{"formula": "amorphous Ta₂O₅ with a surface OH density of 4.7 nm⁻²", "case": "etch step *Ta + *OH + HF(g) → *Ta-F + H2O(g) (HF turning OH into H2O), at a site with one Ta that starts bonded to O at 1.88, O at 1.93, O at 1.98, O at 2.01, O at 2.02 and O at 2.14 Å, 1.27 nm² cell", "xc": "r2SCAN+rVV10", "remark": "one patch of a glass that a learned potential made; the surface is metastable, as it has a lower form", "new Ta-F bond length in the product [Å]": 1.93}